First-principles data

CdSrAsF [No. 129] by derived from HSE06 and from an estimate of the branch point (r2SCAN+rVV10) → shifted CNL position E$_{CNL}$ − E$_{V}$ 0.02 eV